Computed values

DFT (r2SCAN) run on RuMoVNb (F-43m) finished: ωp = 3.45 eV, vF,rms = 4.31 ×10⁵ m/s, electrical resistivity times electron MFP = 19.8 ×10⁻¹⁶ Ω m²